First-principles data

Cd<sub>2</sub>OFCl (Cmme, No. 67) was studied in DFT (PBE), where its density equals 4.133 g/cm³, its mean distance to the nearest neighbour equals 2.312 Å, its lattice constant a equals 6.039 Å, its lattice constant b equals 13.06 Å, its lattice constant c equals 6.014 Å and its mean distance from the Cd site to its 4 nearest neighbours equals 2.321 Å. Within DFT (PBEsol), magnesium lanthanum tantalum oxide (Mg<sub>2</sub>LaTaO<sub>6</sub>) (P4/mmm, No. 123) is found to have a lowest optical phonon at the zone centre (negative if imaginary) of -335.6 cm⁻¹. yttrium manganese iron silicide (Y<sub>4</sub>MnFe<sub>3</sub>Si<sub>4</sub>) (P-4m2, No. 115) was studied in DFT (PBEsol), where its calculated band gap equals 0.0 eV. Within MACE-MPA-0 (machine-learned potential), titanium zirconium oxide (TiZr<sub>2</sub>O<sub>6</sub>) (Immm, No. 71) (at 4 GPa) is found to have a volume of 11 Å³ per atom.